Computed values

KNa₃Ga₆ [I4mm] (biaxially strained by -1.5% in the (001) plane) was studied in LDA, where its mean biaxial stress (tension positive) equals -1.706 GPa.

Within r²SCAN, PdAuSn₈ [C222] (biaxially strained by -3% in the (100) plane) is found to have a mean biaxial stress (tension positive) of -3.204 GPa.

BaSrHf₂O₆ [P4/mmm] (biaxially strained by +1.6% in the (110) plane) was studied in GGA-PBEsol, where its mean biaxial stress (tension positive) equals 5.158 GPa.

Within GGA-PBEsol, TaSb₂VO₁₀ [Amm2] (+2.25% (010) biaxial strain, out-of-plane dimension fixed) is found to have a mean biaxial stress (tension positive) of 4.783 GPa.

Within LDA, GeSi₇ [R3m] (biaxially strained by -3% in the (0001) plane) is found to have a mean biaxial stress (tension positive) of -7.154 GPa.

Si3Ge3N8 [Pm] (-2.4% biaxial strain in the (001) plane) was studied in GGA-PBE, where its mean biaxial stress (tension positive) equals -10.06 GPa.

PtCu₃Sn₄ [P2/m] (biaxially strained by -2% in the (010) plane) was studied in LDA, where its mean biaxial stress (tension positive) equals -3.365 GPa.

CuNbO₃ [R3̄c] (biaxially strained by -1% in the (0001) plane) was studied in GGA-PBE (remark: doubtful), where its mean biaxial stress (tension positive) equals -3.468 GPa.

Within r²SCAN, HfTiO4 [Pmmm] (+2% biaxial strain in the (001) plane) is found to have a mean biaxial stress (tension positive) of 11.09 GPa.

Within PBE+D3(BJ), palladium disulfide (PdS₂) [Pbca] (biaxially strained by +1% in the (001) plane) is found to have a mean biaxial stress (tension positive) of 1.183 GPa.

Within GGA-PBE, Ge₅SiN₈ [F4̄3m] (-3% (001) biaxial strain, out-of-plane dimension fixed) is found to have a mean biaxial stress (tension positive) of -18.71 GPa.

ReMoO₆ [P6/mmm] (biaxially strained by +1% in the (101̄0) plane) was studied in GGA-PBEsol, where its mean biaxial stress (tension positive) equals 4.575 GPa.

SnSi₂Ge₃ [I4̄m2] (biaxially strained by +3% in the (001) plane) was studied in r²SCAN, where its mean biaxial stress (tension positive) equals 3.643 GPa.

CrFeCN [P3m1] (biaxially strained by -0.8% in the (0001) plane) was studied in GGA-PBE (remark: doubtful), where its mean biaxial stress (tension positive) equals -2.913 GPa.

SrCu₂O₃ [Cmmm] (biaxially strained by -2% in the (001) plane) was studied in GGA-PBE (remark: doubtful), where its mean biaxial stress (tension positive) equals -8.407 GPa.

Au₃InBi [P2/m] (biaxially strained by -2% in the (001) plane) was studied in GGA-PBEsol, where its mean biaxial stress (tension positive) equals -0.995 GPa.

CuSn4 [Ccce] (+3% biaxial strain in the (010) plane) was studied in r2SCAN+D3(BJ), where its mean biaxial stress (tension positive) equals 1.975 GPa.

CrMoN2 [Cm] (-1.2% biaxial strain in the (100) plane) was studied in GGA-PBEsol, where its mean biaxial stress (tension positive) equals -8.859 GPa.

Within MS2, MgYAuPb [F-43m] (+1% biaxial strain in the (001) plane) is found to have a mean biaxial stress (tension positive) of 0.539 GPa.

Within GGA-PBEsol, Hf2ZrNbO8 [Pmm2] (-2% biaxial strain in the (001) plane) is found to have a mean biaxial stress (tension positive) of -12.85 GPa.

NiSi2 [Fm-3m] (-2.4% biaxial strain in the (110) plane, other dimensions held) was studied in LDA (remark: doubtful), where its mean biaxial stress (tension positive) equals -10.52 GPa.

SnGe₂Si₃N₈ [Pm] (biaxially strained by +3.6% in the (001) plane) was studied in GGA-PBEsol, where its mean biaxial stress (tension positive) equals 9.540 GPa.

Within GGA-PBE, Nd₂SbO₂ [I4/mmm] (biaxially strained by +1% in the (110) plane) (remark: doubtful: the cell may not be fully relaxed) is found to have a mean biaxial stress (tension positive) of 0.912 GPa.

Within GGA-PBEsol, Cu4O2SeS [P2] (-2.25% biaxial strain in the (001) plane, other dimensions held) (remark: doubtful) is found to have a mean biaxial stress (tension positive) of -4.813 GPa.

CuCrS2 [R3m] (+3% biaxial strain in the (0001) plane) was studied in GGA-PBEsol (remark: doubtful), where its mean biaxial stress (tension positive) equals 4.413 GPa.

Within r²SCAN, Hf₂Ti₃N₅ [C2/m] (biaxially strained by +2% in the (001) plane) is found to have a mean biaxial stress (tension positive) of 10.60 GPa.

GeSi₅N₈ [I4̄] (biaxially strained by -1.5% in the (001) plane) was studied in GGA-PBE, where its mean biaxial stress (tension positive) equals -5.092 GPa.

GeSiO₄ [P2₁] (biaxially strained by -3.6% in the (100) plane) was studied in rigid-ion Morse (force field), where its mean biaxial stress (tension positive) equals -0.323 GPa.

Within MACE-MPA-0 (machine-learned potential), HfWO₄ [Pc] (biaxially strained by -0.75% in the (100) plane) is found to have a mean biaxial stress (tension positive) of -2.495 GPa.

WRuO₄ [P4̄2₁m] (+3% (001) biaxial strain, out-of-plane dimension fixed) was studied in GGA-PBEsol, where its mean biaxial stress (tension positive) equals 17.09 GPa.

MoRe₂O₉ [P4/mmm] (biaxially strained by -1% in the (100) plane) was studied in GGA-PBEsol, where its mean biaxial stress (tension positive) equals -7.114 GPa.

LuRuB [P6̄2m] (biaxially strained by +2% in the (0001) plane) was studied in GGA-PBEsol, where its mean biaxial stress (tension positive) equals 5.515 GPa.